DFT results

Calculations on 4H-SiC with a Si₀.₉Ga₀.₁O₁.₆₇N₀.₁₉ overlayer with dielectric-dependent PBE0 (remark: a learned potential made the glass) yield a theoretical gate dielectric bandgap of 8.171 eV.